formula, symmetry, case, method, remark, maximum zone-center phonon frequency (no LO-TO splitting) [cm-1]
monoclinic C3PbSi3Sn, "Pm, monoclinic", under biaxial strain of -2% in the (001) plane, r2SCAN, without LO-TO splitting, 892
CrNb, Pm-3m, -, LDA, without LO-TO splitting, 286